Computed values

DFT-r2SCAN predicts that Cu2Sr3O5 (Cmmm) has a density of states within about 0.2 eV of the Fermi level of 0.213 states/eV per atom. rSCAN gives GeBi2Se2Te2 (R-3m) a density of states within about 0.2 eV of the Fermi level of 0.397 states/eV per atom. DFT-r2SCAN predicts that AuPd4 (I4/mmm) has a density of states within about 0.2 eV of the Fermi level of 1.618 states/eV per atom. DFT-r2SCAN predicts that NiRh4La2As3 (P-4m2) has a density of states within about 0.2 eV of the Fermi level of 0.639 states/eV per atom. MGGAC gives PtPd2CoTe6 (R-3) a density of states within about 0.2 eV of the Fermi level of 0.440 states/eV per atom. In experiments on unstrained PuSb (Fm-3m), the ordered moment is 0.63 μB (for Pu). mBEEF predicts that PuSb (Fm-3m) (+0.75% biaxial strain in the (001) plane) has a density of states within about 0.2 eV of the Fermi level of 3.142 states/eV per atom, a mean Fermi velocity of 0.837 10⁵ m/s, a spin polarisation near the Fermi level of 95.88 %, a largest spin moment on one atom of 5.190 μB, an energy relative to the unstrained cell of 1.499 meV/atom and a mean in-plane stress, positive in tension of 1.112 GPa. DFT (LDA) predicts that Ti2TaS6 (C2/m) has a density of states within about 0.2 eV of the Fermi level of 0.403 states/eV per atom. LDA (VWN) gives IrHf2 (I4/mcm) a density of states within about 0.2 eV of the Fermi level of 0.903 states/eV per atom. LAK predicts that A15 IrMo3 has a density of states within about 0.2 eV of the Fermi level of 1.044 states/eV per atom. DFT-r2SCAN gives WIr5 (Amm2) (-1.2% biaxial strain in the (100) plane) a density of states within about 0.2 eV of the Fermi level of 0.770 states/eV per atom, an energy relative to the unstrained cell of 9.806 meV/atom and a mean in-plane stress, positive in tension of -9.093 GPa. WC gives TiCaS3 (Pm-3m) a density of states within about 0.2 eV of the Fermi level of 0.302 states/eV per atom, a shear modulus (Hill average) of 30.22 GPa, a Young's modulus (Hill average) of 80.86 GPa, an elastic constant C11 of 137.9 GPa, an elastic constant C12 of 55.59 GPa and an elastic constant C44 of 24.53 GPa. DFT-PBEsol predicts that NiSi2 (C2/m) has a density of states within about 0.2 eV of the Fermi level of 0.308 states/eV per atom. DFT-PBEsol predicts that Cu4La2P3 (I-4m2) has a density of states within about 0.2 eV of the Fermi level of 0.540 states/eV per atom. revTPSS predicts that MoPd2 (Cmcm) has a density of states within about 0.2 eV of the Fermi level of 0.559 states/eV per atom. r2SCAN+SOC gives Mo2V3Al2 (R-3m) a density of states within about 0.2 eV of the Fermi level of 0.669 states/eV per atom. WC gives ZnAu3V2 (P4/mmm) (cell parameters taken from V2Pt3Zn) a density of states within about 0.2 eV of the Fermi level of 0.918 states/eV per atom. DFT-r2SCAN predicts that BiIn (P4/mmm) (at 2 GPa) has a density of states within about 0.2 eV of the Fermi level of 0.541 states/eV per atom. optPBE-vdW gives Au2Ba3P4 (C2/m) (remark: doubtful) a density of states within about 0.2 eV of the Fermi level of 0.349 states/eV per atom. DFT-PBEsol gives ZrTa2Mo2C5 (C2/m) (+3% biaxial strain in the (100) plane, other dimensions held) a density of states within about 0.2 eV of the Fermi level of 0.250 states/eV per atom, an energy relative to the unstrained cell of 39.76 meV/atom and a mean in-plane stress, positive in tension of 18.25 GPa. DFT (LDA) predicts that Ba2BiI (P4/mmm) has a density of states within about 0.2 eV of the Fermi level of 0.219 states/eV per atom and a mean Fermi velocity of 3.446 10⁵ m/s. DFT-r2SCAN predicts that Hf3IrAu2Al3 (P-62m) (at 8 GPa) has a density of states within about 0.2 eV of the Fermi level of 0.415 states/eV per atom. DFT-PBEsol predicts that SnLa2O2 (I4/mmm) has a density of states within about 0.2 eV of the Fermi level of 0.463 states/eV per atom, a shear modulus (Hill average) of 31.24 GPa, a Young's modulus (Hill average) of 79.14 GPa, an elastic constant C11 of 110.4 GPa, an elastic constant C12 of 42.06 GPa and an elastic constant C13 of 35.51 GPa. LDA (VWN) predicts that Pt2TiLaGe2 (P-3m1) has a density of states within about 0.2 eV of the Fermi level of 0.657 states/eV per atom. DFT (LDA) predicts that NiFeF6 (R-3) (remark: doubtful: the cells may be in different spin or electronic states, so their differences needn't come from the stated change) has a density of states within about 0.2 eV of the Fermi level of 0.406 states/eV per atom and a spin polarisation near the Fermi level of 2.03 %.